DFT (LDA) gives V3Cr3W2 in C2, #5 (remark: doubtful: it includes the strain energy of another functional's geometry) an energy of mixing from V3W and Cr3W in the Immm structure of -65.61 meV/atom.